{"compound": "HfSiO4", "space_group": "I41/amd", "system": "Co on Hf's site, charge -2, spin 3/2, about Cs symmetry, nucleus: Co with 6 O at 2.05 to 2.33 Å, part of the defect and with the most spin", "method": "HSE06", "remark": "transition-metal guests' couplings missed their lab check; the orbital term is left out, and may be large", "isotropic ⁵⁹Co hyperfine coupling a [MHz]": -176, "axial ⁵⁹Co hyperfine coupling b (A∥ = a + 2b) [MHz]": -12.3}